Computed values

Compound & System & Method & Remark & Result \\
\hline
a-SiO₂ with a surface fluorine concentration of 4.1 at./nm² & etch step (*O)3SiF + HF(g) → (*O)2SiF2 + *OH (HF breaking the Si-O back bond), Si site, starting coordination 1 F (1.56 Å) + 3 O (1.61, 1.62, 1.64 Å), rupture of the 1.64 Å bond, lateral cell area 1.45 nm² & rev-vdW-DF2//r2SCAN+rVV10 & not checked against measurements; one patch of a glass that a learned potential made; one site of one small amorphous model; the surface is metastable, as it has a lower form & adsorption energy before reaction (negative if bound) -0.27 eV; reaction energy (from the separated reactants to the product) -1.17 eV; reaction energy (from the separated reactants to the product, at the best site found) -1.28 eV \\
otherwise Cl-covered Ge(001)-2×1 & reaction C2H2(g) → C2H2* (addition to dangling bonds; one C atom bonds to each site) at the two atoms of one dimer (bare Ge and bare Ge), 2.56 nm² cell & HSE06-D3(BJ)//r2SCAN+rVV10 with a ωB97M-V cluster correction & not checked against measurements & adsorption energy before reaction (negative if bound) -0.89 eV; reaction energy (from the separated reactants to the product) -2.13 eV \\
Si(100)-(2×1), with one Cl on each dimer atom & etch step (*O)2(*SiCl)SiCl + Cl(g) → (*O)2SiCl2 + *SiCl• (Cl• breaking the Si-Si dimer bond; O inserted in two of its back bonds), 1.18 nm² cell & HSE06-D3(BJ)//r2SCAN+rVV10 with a ωB97M-V cluster correction & not checked against measurements; without the halogen atom's spin-orbit coupling & adsorption energy before reaction (negative if bound) -0.19 eV \\
β-Si3N4(0001) with 6.0 F and 6.0 NH per nm² & etch step (*N)2SiF2 + COF2(g) → (*N)SiF3 + *N(COF) (COF2 breaking the Si-N back bond; once the site has reacted with 1 HF; the site also has a dative bond to *NH2), 1.50 nm² cell & HSE06-D3(BJ)//r2SCAN+rVV10 & not checked against measurements & adsorption energy before reaction (negative if bound) -0.22 eV; reaction energy (from the separated reactants to the product) 0.41 eV \\